Simulation summary

We ran RPBE//rev-vdW-DF2 on adsorbed AlH3 on Cu(111) (remark: the same calculation in rev-vdW-DF2 missed its lab check; some starts fell apart, so it may be short-lived) and found that its adsorption energy (negative values indicate binding) is -1.20 eV and its formation energy referenced to solid aluminum and H2 gas is 0.10 eV. When Mo(N(CH3)2)4 adsorbed on Mo(110) precovered with 9.1 C per nm² (cell cross-section 1.75 nm^2) is calculated with optB88-vdW//rev-vdW-DF2 (remark: the same calculation in rev-vdW-DF2 missed its lab check on clean surfaces; the surface itself rearranges; the layer rearranges into a lower form than its reference; it may split as it lands; the layer has a lower arrangement that the search missed; may include a further rebuilding of the surface), the adsorption energy (negative values indicate binding) is -4.68 eV. When H2O precursor or reactant on an unpassivated cubic TaN (100) surface, distorted (coverage 0.65 × 10¹⁴ cm⁻², molecular state) is calculated with vdW-DF2 (remark: the same calculation in r2SCAN+rVV10 missed its lab check; the thin slab distorts; the surface is metastable, as it has a lower form; at best metastable, as a reacted form is lower in r2SCAN+rVV10), the E_ads (negative for stable adsorption) is -0.83 eV. We ran rev-vdW-DF2//r2SCAN+rVV10 on benzotriazole adsorbed on bare Si(100), with buckled dimers (p(2×2)) (coverage 0.85 × 10¹⁴ cm⁻², molecular state) (remark: the same calculation in r2SCAN+rVV10 missed its lab check) and found that its E_ads (negative for stable adsorption) is -1.97 eV. We ran r2SCAN+rVV10 on CF2 adsorbed on the clean TiN(100) surface (coverage 0.86 × 10¹⁴ cm⁻², molecular state) (remark: this method missed its lab check) and found that its E_ads (negative for stable adsorption) is -2.41 eV. We ran RPA+rSE@PBEsol//r2SCAN+rVV10 on aniline adsorbed on α-cristobalite SiO2(101) with 4.9 F per nm² (coverage 0.61 × 10¹⁴ cm⁻², molecular state) (remark: not checked against measurements) and found that its E_ads (negative for stable adsorption) is -0.43 eV. We ran HSE06-D3//r2SCAN+rVV10 on iPrOH adsorbed on Ge(100)-(2×1), with one Cl on each dimer atom (coverage 0.78 × 10¹⁴ cm⁻², molecular state) (remark: not checked against measurements) and found that its E_ads (negative for stable adsorption) is -0.35 eV. When CH3NCH2 adsorbate on Ni-terminated δ-Ni2Si(100) (lattice axes b < a < c) is calculated with RPBE//rev-vdW-DF2 (remark: the same calculation in rev-vdW-DF2 missed its lab check), the adsorption energy (negative values indicate binding) is -0.82 eV and the formation energy referenced to gas-phase CH4, NH3 and H2 is 2.50 eV. When O3 on the Si0.5Ge0.5(100) surface bearing OH on Si and H on Ge of every dimer in the alternate-side configuration (coverage 0.82 × 10¹⁴ cm⁻², molecular state) is calculated with rev-vdW-DF2//r2SCAN+rVV10 (remark: not checked against measurements; the gap nearly closes, so it's sensitive to the cell and method; one random arrangement of the alloy; at best metastable, as a reacted form is lower in r2SCAN+rVV10; a bond of the surface opens), the E_ads (negative for stable adsorption) is -1.08 eV. We ran RPBE//rev-vdW-DF2 on SiBr3N(CH3)2 adspecies on the Si termination of C54 TiSi2(111) (remark: the same calculation in rev-vdW-DF2 missed its lab check) and found that its adsorption energy (negative values indicate binding) is 0.36 eV and its formation energy relative to CH4(g), NH3(g), SiH4(g), HBr(g) and H2(g) is 0.29 eV. When adsorbed F atom on AlF-precovered Rh(111), AlF precoverage 9.9 × 10¹⁴ cm⁻² (cell cross-section 1.01 nm^2) is calculated with RPBE//rev-vdW-DF2 (remark: the same calculation in rev-vdW-DF2 missed its lab check on clean surfaces; the layer rearranges into a higher form than its reference, and a lower one may exist), the adsorption energy (negative values indicate binding) is -1.67 eV and the weakening of adsorption relative to the clean surface (positive if weaker) is 1.56 eV. When H2S adsorbed on hydroxylated bixbyite In2O3(111), with 3.4 bridging OH per nm² (coverage 0.56 per nm², intact) is calculated with RPA+rSE@PBEsol//r2SCAN+rVV10 (remark: not checked against measurements; at best metastable, as a reacted form is lower in r2SCAN+rVV10), the E_ads (negative for stable adsorption) is -0.54 eV. We ran rev-vdW-DF2//r2SCAN+rVV10 on HfCl4 adsorbed on amorphous Al2O3 with 7.2 OH per nm² (coverage 0.90 per nm², intact) (remark: not checked against measurements; one small patch, and a learned potential made the glass; the surface is metastable, as it has a lower form; a bond of the surface opens) and found that its E_ads (negative for stable adsorption) is -2.15 eV. We ran vdW-DF2 on tBuNH2 adsorbed on Ru(0001), with a full layer of H in fcc hollows (coverage 0.99 per nm², intact) (remark: not checked against measurements) and found that its E_ads (negative for stable adsorption) is -0.42 eV. When AlH3(N(CH3)3) adsorbed on Al-terminated θ-CuAl2(001) precovered with 2.2 dmap per nm² (1.83 nm² cell, dmap: 1-dimethylamino-2-propoxide) is calculated with optB88-vdW//rev-vdW-DF2 (remark: the same calculation in rev-vdW-DF2 missed its lab check on clean surfaces; the surface itself rearranges), the adsorption energy (negative values indicate binding) is -1.03 eV. When CHF3 adsorbed on hydroxylated monoclinic HfO2(-111), with 2.3 terminal OH and 2.3 bridging OH per nm² (coverage 0.76 per nm², intact) is calculated with rev-vdW-DF2//r2SCAN+rVV10 (remark: not checked against measurements), the E_ads (negative for stable adsorption) is -0.51 eV. When Al(C2H5)Br2 on the γ-TiAl(110) surface terminated by Al is calculated with rev-vdW-DF2 (remark: this method missed its lab check), the adsorption energy (negative values indicate binding) is -1.87 eV and the formation energy relative to Al(s), HBr(g), CH4(g) and H2(g) is -2.61 eV. We ran HSE06-D3//r2SCAN+rVV10 on Ru(EtCp)2 adsorbed on AlN(0001), with NH2 on three in four of the top Al atoms and NH3 on the rest (coverage 1.00 × 10¹⁴ cm⁻², molecular state) (remark: not checked against measurements; the slab has an unscreened polarization field) and found that its E_ads (negative for stable adsorption) is -0.78 eV. When Ni(111) with adsorbed AlH3(N(CH3)3) is calculated with RPBE//rev-vdW-DF2 (remark: the same calculation in rev-vdW-DF2 missed its lab check), the adsorption energy (negative values indicate binding) is -1.76 eV and the formation energy relative to Al(s), CH4(g), NH3(g) and H2(g) is 1.62 eV. When Si2Cl6 on β-Si3N4(0001) (6.0 F/nm², 6.0 NH/nm²) (coverage 0.67 × 10¹⁴ cm⁻², molecular state) is calculated with RPBE-D3//r2SCAN+rVV10 (remark: not checked against measurements), the E_ads (negative for stable adsorption) is -0.48 eV. When atomic O adsorbed on fluorinated anatase TiO2(001), with 4.7 terminal F per nm² (surface concentration 0.78E14 cm-2) is calculated with r2SCAN+rVV10 (remark: not checked against measurements; the real surface's reconstruction is left out), the E_ads (negative for stable adsorption) is -2.03 eV and the adsorption energy with respect to 1/2 O2(g) is 0.80 eV. When trimethylchlorosilane adsorbed on clean MgO(100) (coverage 0.71 × 10¹⁴ cm⁻², molecular state) is calculated with ωB97M-V//r2SCAN+rVV10 (remark: not checked against measurements; at best metastable, as a reacted form is lower in r2SCAN+rVV10), the E_ads (negative for stable adsorption) is -0.53 eV. When EtOH adsorbed on bare NiAl(110) (coverage 1.08 per nm², intact) is calculated with rev-vdW-DF2 (remark: the same calculation in r2SCAN+rVV10 missed its lab check), the E_ads (negative for stable adsorption) is -0.78 eV. When AlCpI2 adsorbed on Al/Ir-terminated IrAl(110) is calculated with r2SCAN+rVV10//rev-vdW-DF2 (remark: the same calculation in rev-vdW-DF2 missed its lab check; some starts fell apart, so it may be short-lived), the adsorption energy (negative values indicate binding) is -4.10 eV and the formation energy relative to Al(s), CH4(g), HI(g) and H2(g) is 0.34 eV. When CH2 adsorbed on bare RuAl(110) (coverage 1.00 per nm², intact) is calculated with vdW-DF2 (remark: the same calculation in r2SCAN+rVV10 missed its lab check), the E_ads (negative for stable adsorption) is -3.75 eV. When tricarbonyl(1,3-cyclohexadiene)ruthenium adsorbed on bare Cu2O(111) (coverage 0.81 × 10¹⁴ cm⁻², molecular state) is calculated with ωB97M-V//r2SCAN+rVV10 (remark: not checked against measurements; a bond of the surface opens), the E_ads (negative for stable adsorption) is -1.57 eV. We ran r2SCAN+rVV10//rev-vdW-DF2 on HCHO/t-WSi2(112) (Si-terminated) (remark: the same calculation in rev-vdW-DF2 missed its lab check) and found that its adsorption energy (negative values indicate binding) is -2.10 eV and its formation energy referenced to gas-phase CH4, H2O and H2 is 0.51 eV.